Computed values

HSE06-D3(BJ)//r2SCAN+rVV10 gives a full inhibitor layer of (tert-butyl)(dimethylamino)dimethylsilane (bound by SiMe2(tBu)(NMe2) + H* → SiC6H15* + C2H7N) on amorphous HfO2 surface with an OH density of 6.7 nm⁻² (lateral cell area 1.19 nm², 1.7 molecules per square nanometre) (remark: r2SCAN+rVV10 missed its lab check on layers' densities and losses; one patch of a glass that a learned potential made; this layer may not form) a mean reaction energy per molecule of -1.30 eV and a reaction energy of putting back the most weakly held molecule of -1.44 eV.